Simulation summary

1. wurtzite-structure AlN containing 16.7 at.% zinc and 16.7 at.% silicon relative to total cations, (0001) film, +2% biaxial strain, one Al$_{32}$Zn$_8$Si$_8$N$_{48}$ SQS: DFT (PBEsol) (remark: not checked against measurements) lattice parameter a 3.167 Å, cell length c 4.947 Å
2. Si-doped rocksalt Al$_{0.67}$Sc$_{0.33}$N with Si on 6.25% of cation sites and charge-compensating cation vacancies on 2.08%, zero pressure, one Al$_{28}$Sc$_{16}$Si$_3$N$_{48}$ SQS: DFT-LDA (remark: not checked against measurements) lattice parameter a 4.168 Å
3. calcium-doped ZnO, hexagonal BN-like polymorph with planarity enforced, 50% cation-site doping, zero pressure, one Zn$_{24}$Ca$_{24}$O$_{48}$ SQS: r2SCAN meta-GGA (remark: not checked against measurements) lattice parameter a 3.682 Å, cell length c 4.680 Å
4. perovskite-structured BaZrO$_3$, coherently strained (111) film, biaxial ε$_∥$ = +2%, R$\bar{3}$c symmetry, referred to pseudocubic axes with c ≥ b ≥ a: DFT-LDA (remark: not checked against measurements) lattice parameter a 4.180 Å, b lattice parameter 4.180 Å, unit-cell dimension c 4.180 Å, unit-cell volume per formula unit (V/Z) 72.95 Å3, average cation–anion–cation bond angle between linked octahedra 170.4 degrees, max. cell-angle deviation from 90° 1.4 degrees